First-principles data

With DFT-r2SCAN, we obtain for a (100) slab of GaAl2AsSb2 (No. 119) (d_slab = 6.4 Å) a conduction band minimum below the vacuum level of 4.82 eV. Calculations on a two-dimensional structure of BiSe2 (No. 12) (N = 2 layers) with TASK yield a conduction band minimum below the vacuum level of 3.19 eV.